DFT results

* Sc6WSb2 (P-62m): r2SCAN+SOC (remark: doubtful: it includes the strain energy of another functional's geometry) formation energy -0.59 eV/atom